Calculated properties

Calculations on MgZrPt4Ga2 in Amm2 (+1% biaxial strain in the (001) plane) with DFT-r2SCAN yield an a-axis length of 7.259 Å, a cell length b of 3.446 Å, a lattice parameter c of 10.61 Å, a density of 12.95 g/cm^3, a mean NN distance of 2.622 Å and a min. Zr–1NN distance of 2.872 Å.
Calculations on RuPtCuAl in F-43m with MACE-MPA-0 (machine-learned potential) (remark: without LO-TO splitting) yield a highest optical phonon frequency at Γ of 234 1/cm.
Calculations on RuNi4Al5 in P4/mmm, tetragonal with SevenNet-l3i5 (machine-learned potential) (remark: without LO-TO splitting) yield a highest optical phonon frequency at Γ of 342 1/cm.
With DFT-PBEsol, we obtain for Hf2Ti2Al3 in P6/mmm, hexagonal a calculated bandgap of 0.00 eV.